BiGaO3 in Cmcm, (132) surface by r2SCAN → IP 5.92 eV
monoclinic niobium oxyphosphate (NbPO5) in C2/c, No. 15, (1 0 -1) slab by r2SCAN → IP 8.63 eV
RbFeO2 in Pna21, (110) surface by r2SCAN+U → IP 3.42 eV
(0 1 0)-oriented monoclinic MgB12H9 surface in Cm, No. 8 by r2SCAN → IP 4.85 eV
(1 1 1)-oriented cubic potassium hexahydridosilicate surface in Fm-3m, No. 225 by r2SCAN → IP 4.02 eV
(1 0 2)-oriented tetragonal AgZn2InS4 surface in I-42m, No. 121 by r2SCAN → IP 5.92 eV
(21-31)-oriented rhombohedral Ba6MgF14 surface in R-3, No. 148 by r2SCAN → IP 7.34 eV
(0 0 1)-oriented tetragonal Ag2HgGeTe4 surface in I-42m, No. 121 by r2SCAN+rVV10 → IP 5.06 eV
orthorhombic SiS2 in Ibam, (110) surface by r2SCAN → IP 6.52 eV
(1 1 -2)-oriented monoclinic CaMn(PO4)2 surface in C2/m, No. 12 by r2SCAN+U → IP 7.61 eV
cubic potassium auride (KAu) in Fm-3m, No. 225, (1 0 0) slab by r2SCAN → IP 5.21 eV
(10-10)-oriented hexagonal ScCrS3 surface in P6_322, No. 182 by r2SCAN → IP 5.36 eV